According to r2SCAN+rVV10, Pa3Sb4(100) (I-43d) (terminated by a half-occupied layer of Pa over 2 Sb) has a work function of 3.77 eV.

According to DFT (r2SCAN), La5RuSn2(100) (Pbam) (terminated by La over La and Sn) has a work function of 2.43 eV.

According to DFT (r2SCAN), MnCoGa2(100) (P4/mmm) (terminated by a half-occupied layer of Ga over MnCo) has a work function of 4.42 eV.

At the DFT (r2SCAN) level, Sc4SbS3(10-12) (P63/mmc) (terminated by Sb over a half-occupied layer of Sc, ScS, a half-occupied layer of Sc, Sc and S) shows a work function of 3.65 eV.

At the DFT (r2SCAN) level, the (103) surface of CoNi5 (P4/mmm) (ending in CoNi5 over CoNi5) shows a work function of 4.91 eV.

At the DFT (r2SCAN) level, the (110) surface of Mo5Al22 (Fdd2) (ending in Mo (out of MoAl) over 2 Al (out of 5 Al), 2 Al (out of MoAl3), Mo (out of MoAl3), 2 Al (out of 3 Al), half a plane of Al, half a plane of Mo, 2 Al, 2 Al (out of 3 Al) and MoAl3) shows a work function of 4.24 eV.

At the DFT (r2SCAN) level, CeErS3(001) (P21/m) (terminated by S over Ce) shows a work function of 3.00 eV.

At the DFT (r2SCAN) level, Ti6NbZn5(010) (Cmmm) (terminated by Ti2Zn2 over Ti2NbZn) shows a work function of 4.31 eV.

At the DFT (r2SCAN) level, the (0001) surface of CaCdSn (P-62m) (ending in Cd3Sn2 over Ca3Sn) shows a work function of 4.66 eV.

At the DFT (r2SCAN) level, MnFeCo2(101) (P4/mmm) (terminated by Fe over Co) shows a work function of 4.26 eV.

At the DFT (r2SCAN) level, Ba2Cu3AuSb4(100) (P-4m2) (terminated by BaCu2Sb2 over BaCuAuSb2) shows a work function of 3.83 eV.

At the DFT (r2SCAN) level, tetragonal tin monophosphide(101) (terminated by P over Sn) shows a work function of 4.62 eV.

According to DFT (r2SCAN), the (010) surface of Cu2CdGeSeS3 (Cm) (ending in half a plane of CuS over CuS) has a work function of 5.61 eV.

At the DFT (r2SCAN) level, hexagonal pentatitanium trisilicide(0001) (terminated by a half-occupied layer of Ti over Ti3Si3) shows a work function of 3.18 eV. As measured, Ti5Si3 (P63/mcm) has a work function of 3.71 eV.

At the DFT (r2SCAN) level, HfRu3Ga2(11-20) (P-3m1) (terminated by HfRu3Ga2 over HfRu3Ga2) shows a work function of 4.57 eV.

At the DFT (r2SCAN) level, Np2Co2In(100) (P4/mbm) (terminated by Np over Co) shows a work function of 2.90 eV.